Computed values

AuRh2Hf2 [No. 127], (101) slab, 10.3 Å film / MACE-MPA-0 (machine-learned potential) / specific surface energy: 1.61 J/m^2
Y3Ge5 [No. 190] / HSE03 / near-Fermi-level density of states (DOS, window half-width ≈ 0.4 eV): 0.261 states/eV per atom
SnCo, (10-10) film, about 10 Å thick, with Pb for the outermost Sn / PBEsol+DMFT / long-time d-shell moment in the paramagnet (maximum over sites): 0.400 μB / largest unscreened (instantaneous) d-shell local moment: 1.429 μB / quasi-particle mass in units of the bare band mass: 1.661
inverse trirutile V2WO6, In_W, 1 in 4 / DFT (r2SCAN) / unit-cell parameter a: 4.603 Å / cell length c: 8.957 Å / doped-site bond distance d_avg, averaged over the 6 nearest neighbours: 2.149 Å / per-atom volume change ΔV/V0: 0.273 %
InGaSb2 [Pmc21], (110) surface, 3.9 Å film / DFT (r2SCAN) / E_vac − E_CBM: 3.63 eV
Ti4C3Sb [P63/mmc] / DFT (r2SCAN) / near-Fermi-level density of states (DOS, window half-width ≈ 0.4 eV): 0.398 states/eV per atom
Al4CoSc2Ge2 [No. 139], Si_Ge, 1 in 8 / DFT (LDA) / near-Fermi-level density of states (DOS, window half-width ≈ 0.4 eV): 0.316 states/eV per atom
AuEuAs [No. 194], (11-20) slab, 4.4 Å film / hybrid DFT (HSE06) / magnetization M: 2.33 μ_B/atom
Al2Zn2Ca, (100) film, about 8 Å thick / DFT-PBEsol / unit-cell parameter a: 4.084 Å / length of lattice vector b: 11.21 Å / mean nearest-neighbour distance: 2.631 Å / height difference Δz between the highest and lowest atoms: 6.326 Å
AlCoFe [No. 156], v_Fe⁰ (8-fold site), 36-atom cell, from the pure elements / DFT-PBEsol / ΔEf: 2.79 eV
ZnRaPF [No. 129], (101) slab, 7.6 Å film / DFT (r2SCAN) / computed band gap: 1.48 eV
CoIrAcO6 [No. 149] / TM (remark: doubtful: the average over energy may be far from the value at the Fermi level itself, and can even change the other way) / near-Fermi-level density of states (DOS, window half-width ≈ 0.4 eV): 0.505 states/eV per atom
Al2Au4Sr3 [No. 12], Au_i⁰, 27-atom cell / BEEF-vdW / near-Fermi-level density of states (DOS, window half-width ≈ 0.4 eV): 0.507 states/eV per atom
Zn2MoZr3 [No. 65] / DFT (r2SCAN) / near-Fermi-level density of states (DOS, window half-width ≈ 0.4 eV): 0.769 states/eV per atom / GH: 43.84 GPa / VRH Young's modulus: 117.4 GPa / Poisson's ratio (Hill): 0.338 / longitudinal sound velocity vl (polycrystalline): 4.900 km/s / speed of sound (shear waves, polycrystal): 2.422 km/s
FeSc6Se2 [No. 189], (10-10) slab, 6.3 Å film / DFT-PBEsol / specific surface energy: 0.91 J/m^2
Al2Fe3Si3 [No. 2], Zn_Al (15-fold site), 1 in 8 / GAM / substitutional energy: 0.98 eV
Ti4SbN2S [P-6m2], neutral Sb vacancy, 32-atom cell / DFT (r2SCAN) / avg. 1NN radial relaxation around the defect (+ outward, − inward): 0.011 Å / maximum change in position of a host atom: 0.029 Å
HgLiKF6 [No. 149] / r²SCAN+SOC / computed band gap: 0.00 eV
Fe4Mn3 [No. 160] / DFT-PBEsol (remark: not the ground state) / unit-cell parameter a: 2.427 Å / cell length c: 41.72 Å / theoretical density: 9.089 g/cm³ / mean nearest-neighbour distance: 2.423 Å / minimum interatomic distance: 2.415 Å
Ga5PAs4 [No. 44] / DFT-PBEsol / hole effective mass (harmonic mean over directions): 0.109 mₑ / GH: 45.16 GPa / VRH Young's modulus: 112.1 GPa / Poisson's ratio (Hill): 0.241 / Vickers hardness HV from an empirical formula: 6.819 GPa
Cr2Zr3N5 [No. 12], (100) slab, 8.8 Å film / hybrid DFT (HSE06) (remark: doubtful: it includes the strain energy of another functional's geometry) / specific surface energy: 1.78 J/m^2
MnSe2O5 [No. 15], (001) slab, 12.7 Å film / r²SCAN+rVV10 (remark: doubtful: it includes the strain energy of another functional's geometry) / specific surface energy: 0.38 J/m^2
Ti3In [I4/mmm], (100) surface, 4.0 Å film / DFT (r2SCAN) / E_vac − EF: 3.69 eV
Zn2HgMgS4 [No. 8] / hybrid DFT (HSE06) / average distance between S and its 4 nearest neighbours: 2.431 Å
PbCdP2 [No. 122] / DFT-PBEsol / compression modulus: 57 GPa
iron(II) fluoride, (001) film, about 10 Å thick, with Br for the outermost F / DFT (r2SCAN) / maximum local spin moment: 3.567 μB
SrAgAl2Si [Imm2], (010) surface, 6.6 Å film / r²SCAN+SOC / specific surface energy: 0.95 J/m^2
PtSeTe [No. 164], Te_Pt⁰ (next to 3 Se and 3 Te), 36-atom cell / TM / near-Fermi-level density of states (DOS, window half-width ≈ 0.4 eV): 0.353 states/eV per atom
Hf5N4 [No. 87], (100) slab, 7.1 Å film / DFT-PBEsol / near-Fermi-level density of states (DOS, window half-width ≈ 0.2 eV): 0.491 states/eV per atom
GaIn7P4As4 [No. 160], P_i⁰, 48-atom cell, from the pure elements / r²SCAN+D3(BJ) / ΔEf: 2.64 eV
Nb4Se3S3 [Pm] / hybrid DFT (HSE06) / E_f: -1.11 eV atom⁻¹
TiRu2Ni2Al3 [Amm2], Co substituting for Ru, 25% Co / DFT (r2SCAN) / unit-cell parameter a: 2.972 Å / length of lattice vector b: 11.93 Å / cell length c: 5.723 Å / doped-site bond distance d_avg, averaged over the 14 nearest neighbours: 2.700 Å / per-atom volume change ΔV/V0: -1.719 %